dehydrated a-SiO2 (1.4 free OH nm⁻², strained and exposed Si), reaction HfCl4 → HfCl3* + Cl* at a full inhibitor layer of (dimethylamino)trimethylsilane (bound by SiMe3(NMe2) → SiC3H9* + C2H6N*; 0.7 per nm²), 1.45 nm² supercell by optB88-vdW//r²SCAN+rVV10 (remark: not checked against measurements; one patch of a glass that a learned potential made; the slab has a lower form) => apparent activation energy relative to the separated reactants -0.22 eV, reaction barrier from the adsorbed state 0.82 eV, increase in TS energy caused by the inhibitor, relative to the uninhibited surface, each at its best site 0.63 eV, reaction energy to the adsorbed products, relative to the separated reactants -1.33 eV
bare W(110), tricarbonyl(cycloheptatriene)molybdenum adsorbed on a full inhibitor layer of aniline (bound by aniline → C6H6N* + ½ H2; 2.7 per nm²), 1.48 nm² cell by optB88-vdW//r²SCAN+rVV10 (remark: not checked against measurements) => molecular adsorption energy, E(surface + molecule) − E(surface) − E(molecule) -0.88 eV
bare (100) face of TiN, reaction [I]* + Ru(EtCp)2 → EtCp* + [I]Ru(EtCp)* (Ru(EtCp)2 = bis(ethylcyclopentadienyl)ruthenium) at a full inhibitor layer of iodoethane (bound by EtI → C2H5* + I*; 1.7 per nm²), less one molecule per cell,, 1.78 nm² supercell by optB88-vdW//r²SCAN+rVV10 (remark: not checked against measurements) => apparent activation energy relative to the separated reactants 0.33 eV, reaction barrier from the adsorbed state 1.95 eV, reaction energy to the adsorbed products, relative to the separated reactants -0.37 eV, ΔE, separated reactants → separated products 1.74 eV
hydroxylated monoclinic HfO2(-111), with 2.3 terminal OH and 2.3 bridging OH per nm², reaction Hf(NMe2)4 → Hf(NMe2)3* + NMe2* (Hf(NMe2)4 = tetrakis(dimethylamido)hafnium) at a full inhibitor layer of aniline (bound by aniline + OH* → C6H6N* + H2O; 4.6 per nm²), 1.31 nm² cell, gas at 10 Pa by transition-state theory on HSE06-D3(BJ)//r²SCAN+rVV10 (remark: not checked against measurements; from a constrained structure, not a true saddle; the final products' energy is unknown; the inhibitors move aside, over an unknown barrier; with estimated vibrations) => base-10 logarithm of the per-site net rate in s⁻¹ at 150 °C, assuming no competing reactions -149.5, base-10 logarithm of the per-site net rate in s⁻¹ at 250 °C, assuming no competing reactions -122.6, base-10 logarithm of the per-site net rate in s⁻¹ at 350 °C, assuming no competing reactions -104.3
bare Ru(0001), reaction [C7H7N]H* + Ru(EtCp)2 → [C7H7N]Ru(EtCp)* + EtCpH (Ru(EtCp)2 = bis(ethylcyclopentadienyl)ruthenium) at a full inhibitor layer of p-toluidine (bound by toluidine → C7H8N* + ½ H2; 1.9 per nm²), 1.57 nm² cell, gas at 10 Pa by transition-state theory on r²SCAN+rVV10 (remark: not checked against measurements; with estimated vibrations) => log10 of the prefactor of the reaction from the adsorbed state in s⁻¹ at 250 °C 12.8, log10 of the rate constant from the adsorbed state in s⁻¹ at 250 °C -14.1
clean (111) facet of Cu, reaction C3H7O* → C3H6O + H* at a full inhibitor layer of isopropanol (bound by iPrOH → C3H7O* + ½ H2; 3.4 per nm²), 1.48 nm² supercell by transition-state theory on optB88-vdW//r²SCAN+rVV10 (remark: r2SCAN+rVV10 missed its lab check on layers' densities and losses) => base-10 logarithm of the per-site net rate in s⁻¹ at 150 °C, assuming no competing reactions 1.7, base-10 logarithm of the per-site net rate in s⁻¹ at 250 °C, assuming no competing reactions 4.0, base-10 logarithm of the per-site net rate in s⁻¹ at 350 °C, assuming no competing reactions 5.6, base-10 logarithm of the per-site net rate in s⁻¹ at 450 °C, assuming no competing reactions 6.8
wz-CoO(0001) with 5.7 bridging OH nm⁻², as a model of the native oxide on cobalt, reaction MoCl5 → MoCl4* + Cl* at a full inhibitor layer of butylphosphonic acid (bound by BuPO3H2 → PC4H10O3* + H*; 2.8 per nm²), 1.40 nm² supercell by optB88-vdW//r²SCAN+rVV10 (remark: not checked against measurements; from a constrained structure, not a true saddle; this method nearly closes the oxide's gap) => apparent activation energy relative to the separated reactants -0.84 eV, reaction barrier from the adsorbed state 1.16 eV, increase in TS energy caused by the inhibitor, relative to the uninhibited surface, each at its best site 3.12 eV
bare Mo(110), reaction [C5H4N]* + MoO2Cl2 → Cl* + [C5H4N]MoO2Cl* at a full inhibitor layer of pyridine (bound by pyridine → C5H4N* + ½ H2; 4.6 per nm²), 1.54 nm² cell by rev-vdW-DF2//r²SCAN+rVV10 (remark: not checked against measurements; from a constrained structure, not a true saddle; the adsorbed precursor is ionized, so this holds only at about one per cell) => reaction barrier from the adsorbed state 1.30 eV